Calculated properties

La_Hf + V_O complex at the (110)-plane 180° domain wall in Pca2₁ orthorhombic Hf0.5Zr0.5O2, tetragonal pattern flipped across the wall, polar layers aligned, layered cation order alternating along c, q = +1, sites (0, 0, 0) and (0.25, -0.25, -0.25) in the non-polar parent cell, 3-coordinated O site, 74 Å² of wall per defect, O passing through the cation plane as the wall moves
functional: r²SCAN on r²SCAN+rVV10 geometries
remark: not checked against measurements; the defect changes its form as the wall passes; a layer can be half reversed, so the wall's places are only nominal; the wall slides freely from some places; depends on the cell's width; uncorrected for its images' field, which can attract the wall
ΔE_barrier for the DW to pass the defect, overall, easier direction: 1.014 eV
overall activation energy for the domain wall to cross the defect, harder direction: 1.463 eV

wurtzite AlN, 180° DW, (21-30) wall plane, V_Al at the wall, kinked IDB*, kink spacing 2½ cells, migrating by kink motion, charge state -3, one defect per 123 Å² of wall
functional: r²SCAN+rVV10
remark: not checked against measurements; uncorrected for its images' field, which can attract the wall
ΔE_barrier for the DW to pass the defect, overall, easier direction: 2.279 eV
overall activation energy for the domain wall to cross the defect, harder direction: 2.311 eV

Al in place of Hf at the 180° domain wall on (010) in polar orthorhombic (Pca21) HfO2, with the tetragonal pattern kept and the polar layers in register, at -1% biaxial strain across the polar axis, charge -1, defect at (0, 0, 0) of the non-polar parent's cell, one defect per 53 Å² of wall, wall moving with oxygen staying in its cation tetrahedron
functional: PBEsol on r²SCAN+rVV10 geometries
remark: not checked against measurements; the wall slides freely from some places; uncorrected for its images' field, which can attract the wall
ΔE_barrier for the DW to pass the defect, overall, easier direction: 0.429 eV
overall activation energy for the domain wall to cross the defect, harder direction: 0.429 eV

Si substituting for Hf at the 180° domain wall on (010) in ferroelectric orthorhombic (Pca2_1) HfO2, tetragonal pattern maintained, polar layers aligned, -2% biaxial strain orthogonal to the polar axis, defect charge q = 0, located at (0, 0, 0) of the non-polar parent cell, one defect per 52 Å² of wall, oxygen staying within its cation tetrahedron as the wall moves
functional: LDA on r²SCAN+rVV10 geometries
remark: not checked against measurements; the wall slides freely from some places; a well on the path isn't counted
ΔE_barrier for the DW to pass the defect, overall, easier direction: 0.785 eV
overall activation energy for the domain wall to cross the defect, harder direction: 0.787 eV